## MoSeS, 2D slab
HSE06 results
electron affinity: 3.65 eV

## Mn$_2$NiZn (space group P4/mmm)
PET-OMat-S (machine-learned potential) results
lowest optical phonon at the zone centre (negative if imaginary): 152.3 cm⁻¹

## stranskiite (CuZn$_2$As$_2$O$_8$), (001) slab, 12.6 Å film
PBE+D3(BJ) results
remark: doubtful: it includes the strain energy of another functional's geometry
surface energy: 0.47 J/m²

## orthorhombic LaInO$_3$ (space group Pnma)
PBE results
remark: doubtful: it includes the strain energy of another functional's geometry
formation energy: -2.49 eV per atom

## Au$_2$S$_3$ (space group Fdd2), (010) slab, 7.1 Å film
PBEsol results
ionization energy: 5.27 eV

## Cd$_4$SeTe$_3$ (space group R3m), (11$\bar{2}$0) slab, 11.5 Å film
PBE results
calculated smallest direct gap: 1.153 eV

## NbFeP (space group F$\bar{4}$3m)
r²SCAN results
lattice constant a: 5.527 Å

## AgGaO$_2$ (space group P3m1), (11$\bar{2}$0) slab, 9.6 Å film
revPBE results
remark: doubtful: it includes the strain energy of another functional's geometry
surface energy: -0.15 J/m²

## Ta$_2$V$_2$TeSe$_7$, 2D slab
RPBE results
density of states within about 0.4 eV of the Fermi level: 0.493 states/eV per atom
spin polarisation near the Fermi level: 24.77 %
largest spin moment on one atom: 1.374 μB

## Li$_2$TaNbO$_6$ (space group R3), neutral tantalum vacancy defect (Vac$_{Ta}$), 40-atom cell
PBEsol results
net spin moment of the cell: 5 μB
largest spin moment on one atom: 0.790 μB

## PbSiGe$_2$ (space group Pmn2$_1$)
r²SCAN+rVV10+SOC results
density of states within about 0.4 eV of the Fermi level: 0.091 states/eV per atom

## NaCl, (110) slab, 16.1 Å film
HSE06@PBE results
calculated smallest direct gap: 5.611 eV
measured: bulk NaCl (Fm-3m): band gap = 8.97 eV

## CoCuGe2 (space group Pmn21)
PET-OMat-S (machine-learned potential) results
lowest optical phonon at the zone centre (negative if imaginary): 89.24 cm⁻¹

## Li$_3$NbTe$_3$S (space group R3m)
PBEsol results
density: 3.396 g/cm³
mean distance to the nearest neighbour: 2.457 Å
lattice constant a: 8.659 Å
lattice constant c: 11.94 Å
mean distance from S to its 4 nearest neighbours: 2.388 Å
mean distance from Te to its 4 nearest neighbours: 2.753 Å

## TaNbFe$_4$Al$_2$ (space group R$\bar{3}$m)
optB88-vdW results
remark: doubtful: it includes the strain energy of another functional's geometry
formation energy: -0.42 eV per atom

## Y$_3$In$_3$AlGaN$_8$ (space group Cm)
r²SCAN results
calculated band gap: 1.62 eV